Simulation summary

| Crystal | Space group | Case | Theory | Remark | Result |
|---|---|---|---|---|---|
| hexagonal lanthanum oxide | P-3m1, #164 | Cr$_\text{La}$, M$_{tot}$ = 1 μ_B at q = +2, M$_{tot}$ = 2 μ_B at q = +1 | HISS | such barriers missed their lab check, and real ones can be far lower | classical capture barrier from the configuration-coordinate curves (electron capture at charge +2) 1.87 eV; Marcus capture barrier (electron capture at charge +2) 1.81 eV |
| monoclinic hafnium oxide | P2$_{1}$/c, #14 | nearest-neighbor Sn$_\text{Hf}$–C$_\text{O}$ pair, 4-fold Hf-coordinated O site, mean distance 2.20 Å, total magnetic moment 2 μB for q = 0 and 1 μB for q = -1, metastable configuration for q = 0 | DFT (r2SCAN) | one charge is never the lowest (negative U); the host also self-traps holes; from an extrapolated curve; such barriers missed their lab check, and real ones can be far lower | classical capture barrier from the configuration-coordinate curves (hole capture at charge -1) 0.30 eV |
| bixbyite indium oxide | - | nearest-neighbor Vac$_\text{O}$–Vac$_\text{In}$ pair, In sublattice position coordinated by 6 O atoms, mean separation 2.19 Å, total spin magnetization 2 μB (charge state +3), 1 μB (charge state +2) | DFT (r2SCAN) | the same atoms are lower as another defect; one charge would lose its carrier to a band; the host also self-traps holes; such barriers missed their lab check, and real ones can be far lower | classical capture barrier from the configuration-coordinate curves (hole capture at charge +2) 0.34 eV |
| β-gallium oxide | C2/m, #12 | nearest-neighbor O$_\text{i}$–H$_\text{i}$ pair, total spin moment of 1 μB in the 0 charge state and 0 μB in the -1 charge state, with a metastable structure in the 0 charge state | DD-r2SCAN | one charge is never the lowest (negative U); the carrier changes its orbital on the way; the host also self-traps holes; from an extrapolated curve; such barriers missed their lab check, and real ones can be far lower | classical capture barrier from the configuration-coordinate curves (hole capture at charge -1) 0.13 eV |
| anatase titanium dioxide | I4$_{1}$/amd, #141 | Cu$_\text{Ti}$, M$_{tot}$ = 5 μ_B at q = +2, M$_{tot}$ = 4 μ_B at q = +1 | DD-r2SCAN | the same atoms are lower as another defect; the host also self-traps holes; from an extrapolated curve; such barriers missed their lab check, and real ones can be far lower | classical capture barrier from the configuration-coordinate curves (hole capture at charge +1) 0.01 eV; Marcus capture barrier (hole capture at charge +1) 0.01 eV |
| cassiterite (tin dioxide) | - | C$_\text{O}$, total spin moment of 0 μB in the +4 charge state and 1 μB in the +3 charge state, with a metastable structure in the +3 charge state | DD-r2SCAN | it has rearranged away from the named sites; one charge is never the lowest (negative U); the same atoms are lower as another defect; an unsure charge correction; such barriers missed their lab check, and real ones can be far lower | classical capture barrier from the configuration-coordinate curves (hole capture at charge +3) 0.80 eV |
| wurtzite GaN | P63mc | Al on Ga's site next to Be on Ga's site, net spin 1 μB at charge 0 and 0 μB at charge -1 | DD-r2SCAN | such barriers missed their lab check, and real ones can be far lower | classical capture barrier from the configuration-coordinate curves (electron capture at charge 0) 1.58 eV |
| ZB gallium arsenide | - | nearest-neighbor H$_\text{i}$–N$_\text{As}$ pair, total spin moment of 1 μB in the 0 charge state and 0 μB in the -1 charge state, with a metastable structure in the -1 charge state | hybrid DFT (HSE06) | such barriers missed their lab check, and real ones can be far lower | classical capture barrier from the configuration-coordinate curves (electron capture at charge 0) 0.07 eV; Marcus capture barrier (electron capture at charge 0) 0.07 eV; Marcus capture barrier (hole capture at charge -1) 0.90 eV |
| alpha-Al2O3 | R-3c | Re on Al's site, net spin 2 μB at charge +2 and 3 μB at charge +1 | HISS | such barriers missed their lab check, and real ones can be far lower | classical capture barrier from the configuration-coordinate curves (hole capture at charge +1) 0.36 eV; Marcus capture barrier (hole capture at charge +1) 0.26 eV |
| diamond cubic silicon | Fd-3m, #227 | nearest-neighbor Bi$_\text{Si}$–Au$_\text{Si}$ pair, total spin moment of 3 μB in the +1 charge state and 2 μB in the 0 charge state, with a metastable structure in the 0 charge state | HISS | the spin is unsure; from an extrapolated curve; such barriers missed their lab check, and real ones can be far lower | classical capture barrier from the configuration-coordinate curves (electron capture at charge +1) 2.41 eV; classical capture barrier from the configuration-coordinate curves (hole capture at charge 0) 0.20 eV |
| beta-silicon nitride | - | Tc$_\text{Si}$, M$_{tot}$ = 1 μ_B at q = +2, M$_{tot}$ = 2 μ_B at q = +1 | hybrid DFT (HSE06) | such barriers missed their lab check, and real ones can be far lower | classical capture barrier from the configuration-coordinate curves (hole capture at charge +1) 0.08 eV; Marcus capture barrier (hole capture at charge +1) 0.08 eV |
| monoclinic ZrO2 | P21/c | Pt on Zr's site, net spin 1 μB at charge -3 and 0 μB at charge -4, in a metastable form at charge -3 | DFT (r2SCAN) | it has rearranged away from the named sites; one charge is never the lowest (negative U); such barriers missed their lab check, and real ones can be far lower | classical capture barrier from the configuration-coordinate curves (electron capture at charge -3) 0.00 eV; Marcus capture barrier (electron capture at charge -3) 0.00 eV |